Calculated properties

SrAg2Sn2 (P4/nmm)
functional: r²SCAN
bare plasma frequency ωpl: 5.18 eV
rms band velocity at the Fermi level: 8.22 ×10⁵ m/s
ρλ: 15.5 ×10⁻¹⁶ Ω m²
plasma frequency along the direction where it is lowest: 4.49 eV
maximum plasma energy ħω_p: 5.49 eV
electrical resistivity times electron mean free path (ρ·λ) for transport along the best axis: 13.7 ×10⁻¹⁶ Ω m²

Sc6Co5Zn (Immm)
functional: r²SCAN
bare plasma frequency ωpl: 4.07 eV
rms band velocity at the Fermi level: 4.70 ×10⁵ m/s
ρλ: 15.4 ×10⁻¹⁶ Ω m²
plasma frequency along the direction where it is lowest: 3.81 eV
maximum plasma energy ħω_p: 4.26 eV
electrical resistivity times electron mean free path (ρ·λ) for transport along the best axis: 13.4 ×10⁻¹⁶ Ω m²

Y2Ir3CuGa4 (P-4m2)
functional: r²SCAN
bare plasma frequency ωpl: 4.27 eV
rms band velocity at the Fermi level: 4.84 ×10⁵ m/s
ρλ: 13.8 ×10⁻¹⁶ Ω m²
plasma frequency along the direction where it is lowest: 2.77 eV
maximum plasma energy ħω_p: 4.84 eV
electrical resistivity times electron mean free path (ρ·λ) for transport along the best axis: 11.0 ×10⁻¹⁶ Ω m²

Sc2Ir5Sb (Pbam)
functional: r²SCAN
bare plasma frequency ωpl: 2.16 eV
rms band velocity at the Fermi level: 2.42 ×10⁵ m/s
ρλ: 28.5 ×10⁻¹⁶ Ω m²
plasma frequency along the direction where it is lowest: 2.00 eV
maximum plasma energy ħω_p: 2.41 eV
electrical resistivity times electron mean free path (ρ·λ) for transport along the best axis: 22.3 ×10⁻¹⁶ Ω m²

Ag1 Au2 Mg2 Sc2 Zn1 (P-4m2)
functional: r²SCAN
bare plasma frequency ωpl: 5.03 eV
rms band velocity at the Fermi level: 5.73 ×10⁵ m/s
ρλ: 11.9 ×10⁻¹⁶ Ω m²
plasma frequency along the direction where it is lowest: 4.94 eV
maximum plasma energy ħω_p: 5.07 eV
electrical resistivity times electron mean free path (ρ·λ) for transport along the best axis: 11.6 ×10⁻¹⁶ Ω m²

Ge2 Pt1 Y1 Zn1 (I-4m2)
functional: r²SCAN
bare plasma frequency ωpl: 4.35 eV
rms band velocity at the Fermi level: 7.99 ×10⁵ m/s
ρλ: 21.7 ×10⁻¹⁶ Ω m²
plasma frequency along the direction where it is lowest: 3.76 eV
maximum plasma energy ħω_p: 4.61 eV
electrical resistivity times electron mean free path (ρ·λ) for transport along the best axis: 20.3 ×10⁻¹⁶ Ω m²

C1 Co2 In2 La2 (C2/m)
functional: r²SCAN
bare plasma frequency ωpl: 2.73 eV
rms band velocity at the Fermi level: 3.05 ×10⁵ m/s
ρλ: 21.9 ×10⁻¹⁶ Ω m²
plasma frequency along the direction where it is lowest: 1.91 eV
maximum plasma energy ħω_p: 3.44 eV
electrical resistivity times electron mean free path (ρ·λ) for transport along the best axis: 14.5 ×10⁻¹⁶ Ω m²

O12 Sr3 Ta4 (Im-3)
functional: r²SCAN
bare plasma frequency ωpl: 3.80 eV
rms band velocity at the Fermi level: 6.33 ×10⁵ m/s
ρλ: 21.7 ×10⁻¹⁶ Ω m²

Fe4 Ge2 Si2 Ti3 (Immm)
functional: r²SCAN
bare plasma frequency ωpl: 2.14 eV
rms band velocity at the Fermi level: 2.72 ×10⁵ m/s
ρλ: 31.4 ×10⁻¹⁶ Ω m²
plasma frequency along the direction where it is lowest: 1.27 eV
maximum plasma energy ħω_p: 2.58 eV
electrical resistivity times electron mean free path (ρ·λ) for transport along the best axis: 24.1 ×10⁻¹⁶ Ω m²

Pd1 Pt4 Sb2 (P4/mmm)
functional: r²SCAN
bare plasma frequency ωpl: 4.90 eV
rms band velocity at the Fermi level: 6.00 ×10⁵ m/s
ρλ: 13.0 ×10⁻¹⁶ Ω m²
plasma frequency along the direction where it is lowest: 4.54 eV
maximum plasma energy ħω_p: 5.54 eV
electrical resistivity times electron mean free path (ρ·λ) for transport along the best axis: 10.5 ×10⁻¹⁶ Ω m²

Pt6 Si1 Y2 (C2/m)
functional: r²SCAN
bare plasma frequency ωpl: 3.70 eV
rms band velocity at the Fermi level: 5.27 ×10⁵ m/s
ρλ: 20.3 ×10⁻¹⁶ Ω m²
plasma frequency along the direction where it is lowest: 3.43 eV
maximum plasma energy ħω_p: 4.10 eV
electrical resistivity times electron mean free path (ρ·λ) for transport along the best axis: 16.6 ×10⁻¹⁶ Ω m²

Au4 La2 Sn1 Zn1 (P-3m1)
functional: r²SCAN
bare plasma frequency ωpl: 4.25 eV
rms band velocity at the Fermi level: 4.63 ×10⁵ m/s
ρλ: 14.6 ×10⁻¹⁶ Ω m²
plasma frequency along the direction where it is lowest: 3.57 eV
maximum plasma energy ħω_p: 4.55 eV
electrical resistivity times electron mean free path (ρ·λ) for transport along the best axis: 13.3 ×10⁻¹⁶ Ω m²